formula; case; functional; remark; result
SiF3* → SiF2* + F* on Ir(100); -; r2SCAN+rVV10//rev-vdW-DF2; the same calculation in rev-vdW-DF2 missed its lab check; activation barrier from the adsorbed reactant 1.29 eV
formation of Mo(CO)5* and CO* from Mo(CO)6* on the Mo/N-terminated (001) facet of β-phase Mo2N; -; optB88-vdW//rev-vdW-DF2; "the same calculation in rev-vdW-DF2 missed its lab check; only an estimate, as no saddle converged"; "activation barrier from the adsorbed reactant 0.36 eV; energy of the transition state relative to the gas-phase reactant -3.09 eV"
reaction Mo(CH2CHCH2)Cp(CO)2* → Mo(CH2CHCH2)(CO)2* + (Cp)* on Mo(110) precovered with 4.6 O per nm²; 1.75 nm² cell; rev-vdW-DF2; "this method missed its lab check on clean surfaces' barriers; the barrier may be too high, as the path starts above the reactants' lowest state; DFT didn't follow the whole path"; activation barrier from the adsorbed reactant 2.22 eV
the reaction CpH* → (Cp)* + H* on Al/Cu-terminated η2-CuAl(001) (axes b < c < a); -; r2SCAN+rVV10//rev-vdW-DF2; the same calculation in rev-vdW-DF2 missed its lab check; "activation barrier from the adsorbed reactant 0.97 eV; energy of the transition state relative to the gas-phase reactant -0.76 eV"
SiHCl3* dissociation into SiCl3* and H* on Si-terminated NbSi2(10-12) with 9.1 preadsorbed Cl atoms per nm²; 1.53 nm² cell; rev-vdW-DF2; "this method missed its lab check on clean surfaces' barriers; the surface itself rearranges; the layer rearranges into a lower form than its reference; an adsorbed state may be short-lived; the layer has a lower arrangement that the search missed; counts from the reactant's rearranged layer; the top may be too high, as its layer is in a higher form than the reactant's; the search may have missed a lower arrangement of the layer; may include a further rebuilding of the surface"; activation barrier from the adsorbed reactant 1.75 eV
reaction Ru(C6H6)* → Ru(cyclo[CCHCHCHCHCH])* + H* on Al/Ru-terminated RuAl(110); -; rev-vdW-DF2; this method missed its lab check; activation barrier from the adsorbed reactant 0.88 eV
CH3CHCHNCH3(ads) → CH3CCHNCH3(ads) + H(ads) on Al/Cu-terminated θ-CuAl2(101); -; r2SCAN+rVV10//rev-vdW-DF2; the same calculation in rev-vdW-DF2 missed its lab check; activation barrier from the adsorbed reactant 0.87 eV
reaction Al(acac)I* → AlI* + acac* on Al-terminated NiAl(100); acac: acetylacetonate; RPBE//rev-vdW-DF2; -; activation barrier from the adsorbed reactant 0.67 eV
elementary step Hf(NH)F3* → Hf(NH)F2* + F* at the Hf/N-terminated (100) surface of HfN; -; RPBE//rev-vdW-DF2; -; activation barrier from the adsorbed reactant 1.11 eV
the reaction CH3NH2* → CH3NH* + H* on Al-terminated D023-ZrAl3(110); -; rev-vdW-DF2; "this method missed its lab check; a stray imaginary mode, so a lower structure may lie near"; "activation barrier from the adsorbed reactant 1.09 eV; energy of the transition state relative to the gas-phase reactant -0.05 eV"
dissociation of Si3H8* into SiH3SiH2* and SiH3* on the Si-terminated NiSi2(111) slab precovered by CO at 7.8 per nm²; 1.15 nm² cell; RPBE//rev-vdW-DF2; "the surface itself rearranges; the layer rearranges into a lower form than its reference; an adsorbed state may be short-lived; the layer has a lower arrangement that the search missed; counts from the reactant's rearranged layer; the top may be too high, as its layer is in a higher form than the reactant's; the layer is metastable; only an estimate, as no saddle converged; the reactant is unbound in this method, so this means little"; activation barrier from the adsorbed reactant 2.54 eV
SiH3N(C(CH3)(NCH(CH3)2))(CH(CH3)2)(a) → SiH2N(C(CH3)(NCH(CH3)2))(CH(CH3)2)(a) + H(a) over NiSi(010) (Ni/Si-terminated, axes b < a < c); -; rev-vdW-DF2; "this method missed its lab check; a lower, chelated state may have been missed"; activation barrier from the adsorbed reactant 0.03 eV
reaction Ti(CH3CH(CH3)O)* → Ti(CH3CH(CH2)O)* + H* on Si/Ti-terminated C54-TiSi2(131) (axes a < b < c); -; RPBE//rev-vdW-DF2; the barrier may be too low, as DFT didn't follow the whole path; activation barrier from the adsorbed reactant 0.68 eV
reaction Co(CH3C(O)CHC(CH2)O)(acac)* → Co(acac)* + CH3C(O)CHC(CH2)O* on Si-terminated CoSi2(111); acac: acetylacetonate; optB88-vdW//rev-vdW-DF2; "the same calculation in rev-vdW-DF2 missed its lab check; the saddle has no imaginary mode on a rigid slab; the barrier may be too low, as DFT didn't follow the whole path"; activation barrier from the adsorbed reactant 0.00 eV
Ru(10-11) surface reaction Ru(acac)3* → Ru(CH3C(O)CHC(CH2)O)(acac)2* + H*; acac: acetylacetonate; RPBE//rev-vdW-DF2; close to its periodic image, so may depend on the cell's size; "activation barrier from the adsorbed reactant 0.13 eV; energy of the transition state relative to the gas-phase reactant -0.63 eV"
reaction Rh(acac)(cod)* → Rh(cod)* + acac* on Rh(111) precovered with 2.5 CH3 per nm²; 1.57 nm² cell, acac: acetylacetonate, cod: 1,5-cyclooctadiene; rev-vdW-DF2; "this method missed its lab check on clean surfaces' barriers; the layer rearranges into a higher form than its reference, and a lower one may exist; the search may have missed a lower arrangement of the layer; DFT didn't follow the whole path"; activation barrier from the adsorbed reactant 0.50 eV
elementary step SiCl3* → SiCl2* + Cl* at the Si/Ti-terminated (0001) surface of Ti5Si3; -; optB88-vdW//rev-vdW-DF2; "the same calculation in rev-vdW-DF2 missed its lab check; the program warned about an electronic state; the barrier may be too low, as DFT didn't follow the whole path"; activation barrier from the adsorbed reactant 0.59 eV
reaction Ni(tmeda)Cl2* → NiCl2* + tmeda* on Ni(111); tmeda: tetramethylethylenediamine; optB88-vdW//rev-vdW-DF2; "the same calculation in rev-vdW-DF2 missed its lab check; the barrier may be far too high, as the path may not begin at the reactant's lowest pose; it probably has a faster way to split; only an estimate, as no saddle converged"; "activation barrier from the adsorbed reactant 0.35 eV; energy of the transition state relative to the gas-phase reactant -2.00 eV"
Br elimination from adsorbed SiBrCl to adsorbed SiCl on Si-terminated ZrSi2(021) (lattice axes c < a < b); -; RPBE//rev-vdW-DF2; -; activation barrier from the adsorbed reactant 0.40 eV
SiCl3OH(ads) → SiCl2OH(ads) + Cl(ads) on tetragonal MoSi2(110) (Mo/Si termination); -; RPBE//rev-vdW-DF2; -; "activation barrier from the adsorbed reactant 0.01 eV; energy of the transition state relative to the gas-phase reactant -0.29 eV"
loss of one H atom from adsorbed CH3N(CH3)CH2CH2 to the surface, forming CH3N(CH3)CHCH2* and H*, on Al-terminated Ni2Al3(10-11); -; RPBE//rev-vdW-DF2; the barrier may be too low, as DFT didn't follow the whole path; activation barrier from the adsorbed reactant 1.08 eV
the reaction SiOC(CH3)(CHC(CH3)(O))* → acac* + Si* on Sc/Si-terminated ScSi(010) (axes c < a < b); acac: acetylacetonate; optB88-vdW//rev-vdW-DF2; the same calculation in rev-vdW-DF2 missed its lab check; activation barrier from the adsorbed reactant 0.19 eV
splitting of CCHCHCHCCHCHC* into co-products CHCHCCHCHC* and CHC* on the (111) face of platinum; -; RPBE//rev-vdW-DF2; -; activation barrier from the adsorbed reactant 1.17 eV
the reaction AlH3(N(CH3)3)* → AlH2(N(CH3)3)* + H* on Al-terminated Al3Ti(110) precovered with 3.6 CH3CH(CH3)O per nm²; 1.4 nm² cell; rev-vdW-DF2; "this method missed its lab check on clean surfaces' barriers; the layer rearranges into a higher form than its reference, and a lower one may exist"; "activation barrier from the adsorbed reactant 0.05 eV; energy of the transition state relative to the gas-phase reactant -0.74 eV; energy of the transition state less that on the clean surface, both relative to the gas 0.66 eV"